First-principles data

Crystal  Symmetry  Case  Functional  Remark  E_surf [J/m²]
Y3GeC(100)  Cmcm  d_slab = 7.4 Å  PET-MAD-S 1.6 (machine-learned potential)  doubtful: the cells may differ in a second way, such as a distortion that only some of them made, so their differences needn't come from the stated change  1.29
CaLa2Te3(10-10)  P-3m1  d_slab = 3.9 Å  r2SCAN+SOC  -  0.88